Calculated properties

With r2SCAN, we obtain for a neutral silicon vacancy defect in SnGe₃Si₂N₈ (space group R-3m, rhombohedral) (56 atoms/cell) a mean outward NN displacement Δr around the defect of 0.255 Å and a largest host-atom relaxation distance of 0.365 Å.

With HISS, we obtain for a free-standing 2D crystal of ZrTiSe₂Te₂ (space group Pm, monoclinic) (2 ML) a work function Φ of 5.08 eV.

Calculations on Nb₂CN (space group Cmc2₁, orthorhombic) with r2SCAN yield a formation energy from the elements of -0.82 eV per atom.

Calculations on Zn₄CuAg₃ (space group R-3m, rhombohedral) with SevenNet-0 (machine-learned potential) yield a VRH shear modulus G of 11.65 GPa, a Young's modulus (Voigt–Reuss–Hill average) of 33.48 GPa, a maximum zone-centre vibrational frequency of the computational cell of 192.5 1/cm, a mixing energy relative to ZnAg and ZnCu in the Fd-3m structure of 12.21 meV per atom, a VRH Poisson's ratio of 0.436 and a polycrystalline longitudinal sound velocity of 3.469 km s⁻¹.

With HSE06, we obtain for a (010)-oriented Sc₂Ni₂Zn surface (space group Immm, orthorhombic) (10.2 Å thick) (remark: doubtful: it includes the strain energy of another functional's geometry) a surface energy σ of 1.76 J/m².

Calculations on Ta3GaN (space group Cmcm) with r2SCAN yield an elastic-constant Debye temperature TD of 372.4 K.

With SevenNet-0 (machine-learned potential), we obtain for SrCa₅SSe₃Te₂ (space group Cm, monoclinic) a vt (polycrystal) of 2.387 km s⁻¹ and an elastic-constant Debye temperature TD of 257.4 K.

With TM, we obtain for CsLi₃TaNb₃S₁₂ (space group R-3, rhombohedral) (remark: doubtful: it includes the strain energy of another functional's geometry) a formation energy from the elements of -1.02 eV per atom.

Calculations on Ta2W3 (space group R-3m) with r2SCAN+SOC (remark: doubtful: it includes the strain energy of another functional's geometry) yield a formation energy from the elements of -0.11 eV per atom.

Calculations on Rb₂Na₂Mg₃CdBi₄ (space group Fmm2, orthorhombic) with PBEsol yield a bulk modulus B0 of 17 GPa.

Calculations on Nb₆CrGa₂ (space group P31m, trigonal) with HISS yield an electronic density of states near the Fermi level (within about 0.4 eV) of 0.656 states/eV per atom.

Calculations on BaCaPt₃Cu (space group R3m, rhombohedral) with SevenNet-0 (machine-learned potential) yield a bulk modulus B0 of 113 GPa.